Task: estimate the r²SCAN result for a neutral Ga vacancy (V$_{\mathrm{Ga}}$) in monoclinic AlGa$_3$N$_4$ (Cm) (2a position, fractional coordinates 0.25, 0, 0.58, gallium-rich environment).
Answer: formation energy 7.46 eV

Q: What does r²SCAN give for a neutral Cu vacancy (V$_{\mathrm{Cu}}$) in orthorhombic CuInO$_5$P (Pnma) (Cu-rich)?
A: The formation energy is 3.13 eV.

Q: What does r2SCAN+U give for a neutral O vacancy (V$_{\mathrm{O}}$) in α-Fe$_2$O$_3$ (O-rich)?
A: The formation energy is 4.06 eV.

Q: What does r²SCAN give for a neutral Y vacancy (V$_{\mathrm{Y}}$) in monoclinic Y$_2$B$_5$ (P2$_1$/c) (lattice site 4e, (x, y, z) = (0.23, 0.19, 0.13), at the Y-rich chemical potential)?
A: The formation energy is 4.42 eV.

Q: What does r²SCAN give for a neutral N vacancy (V$_{\mathrm{N}}$) in triclinic Ag$_2$CuN$_4$O$_{12}$ (P$\bar{1}$) (Wyckoff 2i, x = 0.09, y = 0.34, z = 0.78, nitrogen-rich growth)?
A: The formation energy is 2.28 eV.

Task: estimate the r²SCAN result for a neutral Zr vacancy (V$_{\mathrm{Zr}}$) in triclinic ZrHf$_3$O$_8$ (P$\bar{1}$) (Zr-rich).
Answer: formation energy 15.27 eV

Task: estimate the r²SCAN result for a neutral La vacancy (V$_{\mathrm{La}}$) in rhombohedral HfLa$_6$O$_{12}$ (R$\bar{3}$) (La-rich).
Answer: formation energy 10.58 eV

Q: What does r²SCAN give for a neutral Hf vacancy (V$_{\mathrm{Hf}}$) in monoclinic ZrHfO$_4$ (P2$_1$) (Hf-rich)?
A: The formation energy is 15.67 eV.

Task: estimate the r²SCAN result for a neutral In vacancy (V$_{\mathrm{In}}$) in chalcopyrite InAgS$_2$ (I$\bar{4}$2d) (In-rich).
Answer: formation energy 4.60 eV

Task: estimate the r²SCAN result for a neutral Er vacancy in Er2RhSi3 (P63/mmc) (site 2b at 0 0 0.25, Er-rich).
Answer: formation energy 4.55 eV

Task: estimate the r²SCAN result for a neutral Mg vacancy (V$_{\mathrm{Mg}}$) in orthorhombic Mg$_3$CuO$_4$ (Cmmm) (2b position, fractional coordinates (0.5, 0, 0), magnesium-rich conditions).
Answer: formation energy 4.80 eV

Q: What does r²SCAN give for a neutral P vacancy (V$_{\mathrm{P}}$) in hexagonal Zn$_3$YP$_3$ (P6$_3$/mmc) (2d (1/3, 2/3, z) with z = 0.75, P-rich chemical potentials)?
A: The formation energy is 2.51 eV.